{"formula": "RuAl", "sg": "Pm-3m", "case": "step along [011] on the Al-ended (100) surface, unreconstructed, one layer high, from the vicinal (3 -1 1) surface with terraces 6.3 Å wide, lowest-energy edge termination in PBEsol at midway chemical potentials, whose least coordinated atom is Al with 6 neighbours, stoichiometric", "xc": "LDA on rescaled PBEsol geometries", "remark": "such dipoles came out smaller than the few measured ones", "step-induced dipole moment μ per edge repeat (μ > 0 lowers the work function) [D]": -0.675}